First-principles data

r²SCAN+rVV10//rev-vdW-DF2 run on cyclo[C(CH2CH3)(SiI3)CHCHCHCH] adsorbed on Ni-terminated δ-Ni2Si(100) (axes b < a < c) (remark: the same calculation in rev-vdW-DF2 missed its lab check on binding energies) finished: ΔG of adsorption at 200 °C and a pressure of 10 Pa, harmonic adsorbate model = -0.73 eV, ΔG of adsorption at 300 °C and a pressure of 10 Pa, harmonic adsorbate model = -0.40 eV, ΔG of adsorption at 400 °C and a pressure of 10 Pa, harmonic adsorbate model = -0.07 eV
r²SCAN+rVV10 run on H-covered Si(001)-2×1 with unrebonded SB steps, reaction SiH3(g) + H* → SiH4(g) (abstraction by a radical) at a surface Si atom at a step's edge, 4.73 nm² supercell finished: ZPE correction to the transition state energy, referenced to the separated reactants = 0.00 eV, ΔE_ZPE of the overall reaction, from separated reactants to separated products = 0.06 eV
DLPNO-CCSD(T)/CBS//B3LYP-D4 plus ωB97M-V/SMD solvation run on the aqueous reaction H2O2 + Ta(O)(OH)2(NHTa(O)(OH)2) → Ta(O)(OH)2(NH2) + Ta(O)(OH)2(OOH), undissociated molecules at 1 mol/L in pure water, no explicit solvent (remark: checked against only a few measurements) finished: reaction Gibbs energy Δ_rG at 25 °C = -38.9 kJ mol⁻¹
transition-state theory on optB88-vdW//r²SCAN+rVV10 run on methylated amorphous SiO2 with 2.8 Si-CH3/nm² and 1.4 OH/nm² (model of SiOCH), reaction O-H* + Ru(cymene)(chd) → O-Ru(chd)(cymene·H)* (Ru(cymene)(chd) = (1,3-cyclohexadiene)(p-cymene)ruthenium), in-plane cell area 1.45 nm², pressure of the gas 10 Pa (remark: r2SCAN+rVV10 missed its lab check on sticking probabilities; a lower path may exist; one patch of a glass that a learned potential made; the product can fall back, so it assumes a further step that takes 1 s; the slab may have a lower form; with estimated vibrations) finished: log₁₀ of the net reaction rate per surface site (s⁻¹) at 150 °C, side reactions ignored = -11.2, log₁₀ of the net reaction rate per surface site (s⁻¹) at 250 °C, side reactions ignored = -12.2, log₁₀ of the net reaction rate per surface site (s⁻¹) at 350 °C, side reactions ignored = -12.9, log₁₀ of the net reaction rate per surface site (s⁻¹) at 450 °C, side reactions ignored = -13.3
transition-state theory on rev-vdW-DF2//r²SCAN+rVV10 run on W (110), bare, Mo(CO)6 adsorbed on a full inhibitor layer of ethanethiol (bound by EtSH → C2H5S* + ½ H2; 6.1 per nm²), less one molecule per cell,, in-plane cell area 1.48 nm², pressure of the gas 10 Pa (remark: not checked against measurements; with estimated vibrations) finished: common logarithm of the fraction of sites occupied by the intact molecule at equilibrium at 250 °C, disregarding reactions = -11.3
rev-vdW-DF2 run on breakup of surface-bound CH3CH2C into an adsorbed CH3CHC fragment and one hydrogen adatom on the scandium/silicon-terminated (010) face of ScSi (c the shortest axis, b the longest) (remark: this method missed its lab check; the program warned about an electronic state) finished: activation energy from the adsorbed reactant = 0.69 eV
B2GP-PLYP-D3(BJ)//ωB97X-D3(BJ) run on gas-phase ion-pair formation e⁻ + SiI(OMe) → SiI⁺ + OCH3⁻ + e⁻ (remark: not checked against measurements) finished: reaction threshold energy from thermochemistry at 0 K = 10.32 eV
PBEsol run on Ni-substituting P at the [001] symmetric tilt Σ5 (210) grain boundary in CsCl-type NiAl, solute concentration at the boundary of 1 atom/0.73 nm² (remark: not checked against measurements) finished: Rice-Wang change in work of separation per solute atom, solute at its most stable site on either fracture surface (negative if embrittling) = -2.03 eV
r2SCAN run on sinoite (disilicon dinitride oxide), Co_{Si} defect, lowest formation energy configuration for each q (remark: the supercell may bias an open shell's anisotropy; not checked against measurements) finished: dΔE_f/dε for (001) in-plane biaxial strain (positive in tension), q = -1, ε_F = 0 at the VBM = -159 meV/%, strain derivative of the defect formation energy under uniaxial tension along [100], charge state -1, Fermi level at the VBM = -92 meV/%
RPBE on r²SCAN geometries run on intrinsic stacking fault on the (111) plane of an fcc Cu0.833Ga0.167 random solid solution, neglecting segregation (remark: the same calculation in r2SCAN missed its lab check) finished: stacking fault energy (SFE) = -6.2 mJ/m²
HSE06 run on interstitial O in amorphous In-Ga oxide (In:Ga = 2:1), at a site where it rests at charge 0 as a peroxide ion, with O bonded to In at 2.26 Å, In at 2.35 Å, and O bonded to Ga at 1.93 Å, In at 2.21 Å, In at 2.40 Å (remark: a learned potential made the glass; not checked against measurements, and a related check on crystals missed; a single hole may be bound too weakly; one site in one model; includes a lasting rearrangement of the glass) finished: correlation energy U including structural relaxation = -0.28 eV
B2GP-PLYP-D3(BJ)//ωB97X-D3(BJ) run on gas-phase dissociative ionization e⁻ + W(NtBu)(NMe2)2 → W(NMe2)2 + NtBu⁺ (rearranged) + 2 e⁻ (remark: not checked against measurements; a ground state's spin is unsure) finished: reaction threshold energy from thermochemistry at 0 K = 12.21 eV
RPBE//r²SCAN+rVV10 run on HfF4(s) in C2/c, etch reaction HfF4(s) + 4 C2H6(g) → Hf(C2H5)4(g) + 4 HF(g) (remark: only r2SCAN+rVV10 has a lab check's verdict) finished: overall energy of reaction per atom etched = 10.63 eV
r2SCAN run on a-InGaZnO4 obtained at a quenching rate of 270 K ps⁻¹, Zn atom (bonded to 4 O; 3.70 Å from the defect) at an O vacancy (charge 0; the missing O was bonded to 1 In, 1 Ga and 2 Zn; nearest metals Zn at 1.8 Å, Ga at 1.9 Å, In at 2.0 Å, Zn at 2.5 Å and Zn at 3.7 Å) (remark: such values missed their lab check; a learned potential made the glass) finished: QCC C_Q for Zn-67 = 16.8 MHz, electric field gradient asymmetry parameter = 0.47
ωB97M-V//PBE0-D3(BJ) run on the gas-phase reaction ScCl2(OtBu) → ScCl2 + OtBu (remark: not checked against measurements; unsure, as CCSD(T) disagrees) finished: enthalpy of bond dissociation at 298 K = 488.5 kJ mol⁻¹, ΔG_r at 298 K and 1 bar = 441 kJ mol⁻¹, ΔG_r at 500 K and 1 bar = 406 kJ mol⁻¹, ΔG_r at 700 K and 1 bar = 371 kJ mol⁻¹
r2SCAN run on layered hexagonal AlN (constrained planar) with 8.33% of the cations replaced by La in complete columns along the c axis, variable-cell relaxation to zero stress, Al44La4N48 supercell (remark: not checked against measurements) finished: energy difference from the wurtzite phase, E − E_wurtzite = 306.8 meV per formula unit